Calculated properties

With rev-vdW-DF2, we obtain for Ta(HBr)NBr2 adsorbed on the nitrogen-terminated (10-11) face of epsilon-phase TaN (remark: some starts fell apart, so it may be short-lived) a Ta-N bond length within the adsorbate of 1.85 Å.